r²SCAN+rVV10 shifted to the HSE06 gap gives triclinic C<sub>26</sub>H<sub>34</sub>N<sub>4</sub>O<sub>10</sub> [P-1] a n(0) of 1.76, a high-frequency dielectric constant of 3.08, a refractive index at 589 nm of 1.81, a long-wavelength birefringence of 0.307, a double refraction for 589 nm light of 0.372 and a reciprocal dispersive power of 17.

r²SCAN+U shifted to the HSE06 gap predicts that rhombohedral manganese(II) hexafluorotitanate (MnTiF<sub>6</sub>) [R-3] has a n(0) of 1.58, a high-frequency dielectric constant of 2.50, a refractive index at 589 nm of 1.61, a long-wavelength birefringence of 0.009, a double refraction for 589 nm light of 0.011 and a reciprocal dispersive power of 25.

r²SCAN+rVV10 shifted to the HSE06 gap predicts that monoclinic InIBr [C2] has a n(0) of 2.13, a high-frequency dielectric constant of 4.53, a refractive index at 589 nm of 2.26, a long-wavelength birefringence of 0.189, a double refraction for 589 nm light of 0.252 and a reciprocal dispersive power of 11.

r²SCAN shifted to the HSE06 gap predicts that tetragonal Cu<sub>2</sub>Ca<sub>3</sub>O<sub>4</sub>F<sub>2</sub> [I4/mmm] has a n(0) of 2.08, a high-frequency dielectric constant of 4.35, a refractive index at 589 nm of 2.22, a long-wavelength birefringence of 0.464, a double refraction for 589 nm light of 0.621 and a reciprocal dispersive power of 9.1.

r²SCAN shifted to the HSE06 gap gives orthorhombic AlHgCsF<sub>6</sub> [Imma] a n(0) of 1.52, a high-frequency dielectric constant of 2.32, a refractive index at 589 nm of 1.54, a long-wavelength birefringence of 0.019, a double refraction for 589 nm light of 0.022 and a reciprocal dispersive power of 60.

r²SCAN shifted to the HSE06 gap predicts that trigonal Mo<sub>2</sub>AcCsO<sub>8</sub> [P-3m1] has a n(0) of 1.73, a high-frequency dielectric constant of 2.99, a refractive index at 589 nm of 1.76, a long-wavelength birefringence of 0.040, a double refraction for 589 nm light of 0.042 and a reciprocal dispersive power of 33.

r²SCAN+rVV10 shifted to the HSE06 gap gives TaP4S6Cl5 [P-1] a n(0) of 2.26, a high-frequency dielectric constant of 5.10, a refractive index at 589 nm of 2.39, a long-wavelength birefringence of 0.200, a double refraction for 589 nm light of 0.242 and a reciprocal dispersive power of 12.

r²SCAN+rVV10 shifted to the HSE06 gap predicts that triclinic C<sub>24</sub>H<sub>20</sub>Mn<sub>3</sub>N<sub>10</sub>O<sub>10</sub> [P-1] has a n(0) of 1.79, a high-frequency dielectric constant of 3.20, a refractive index at 589 nm of 1.84, a long-wavelength birefringence of 0.420, a double refraction for 589 nm light of 0.466 and a reciprocal dispersive power of 16.

r²SCAN+rVV10 shifted to the HSE06 gap predicts that tetragonal magnesium thioindate (MgIn<sub>2</sub>S<sub>4</sub>) [I-42m] has a n(0) of 2.24, a high-frequency dielectric constant of 5.03, a refractive index at 589 nm of 2.36, a long-wavelength birefringence of 0.022, a double refraction for 589 nm light of 0.021 and a reciprocal dispersive power of 13.

r²SCAN shifted to the HSE06 gap predicts that monoclinic Cr<sub>2</sub>Tl<sub>2</sub>GeS<sub>6</sub> [C2/m] has a n(0) of 3.00, a high-frequency dielectric constant of 9.00, a refractive index at 589 nm of 3.65, a long-wavelength birefringence of 0.043, a double refraction for 589 nm light of 0.158 and an energy at which direct absorption first reaches 1 per micrometre of 1.79 eV.

r²SCAN shifted to the HSE06 gap gives orthorhombic UPm<sub>2</sub>O<sub>6</sub> [Immm] a n(0) of 2.27, a high-frequency dielectric constant of 5.16, a refractive index at 589 nm of 2.37, a long-wavelength birefringence of 0.040, a double refraction for 589 nm light of 0.042 and a reciprocal dispersive power of 16.

r²SCAN shifted to the HSE06 gap gives orthorhombic OsRb<sub>3</sub>O<sub>5</sub> [Cmcm] a n(0) of 1.92, a high-frequency dielectric constant of 3.69, a refractive index at 589 nm of 1.96, a long-wavelength birefringence of 0.220, a double refraction for 589 nm light of 0.386 and an energy at which direct absorption first reaches 1 per micrometre of 1.55 eV.